Computed values

Q: What does DFT (r2SCAN) give for B_i at the C-terminated core of the 30° Shockley partial of a basal-plane dislocation in SiC in P63mc (4H polytype, Burgers vector 1/3⟨1-100⟩, line along ⟨11-20⟩, glide plane (0001), core structure: glide set, with its core atoms paired along the line, one defect per 12.3 Å of line) (remark: not checked against measurements)?
A: The transition level above the bulk valence band (+1/-1, at the core) is 1.66 eV, the transition level above the bulk valence band (+3/+2, in the bulk) is 0.56 eV, the transition level above the bulk valence band (+2/+1, in the bulk) is 1.12 eV and the transition level above the bulk valence band (+1/-1, in the bulk) is 2.16 eV.

Q: What does HSE06 on r2SCAN geometries give for Si_Ga substitutional defect at a 90° Shockley partial with Sb core in GaSb in F-43m (Burgers vector 1/6⟨112⟩, line along ⟨110⟩, glide plane (111), core structure: glide set, with the double-period reconstruction, one defect per 17.3 Å of line) (remark: not checked against measurements; includes the potential of a charged line, which depends on the cell; an electronic state is unsure)?
A: The transition level above the bulk valence band (+1/-1, at the core) is 0.27 eV and the transition level above the bulk valence band (-1/-3, at the core) is 0.39 eV.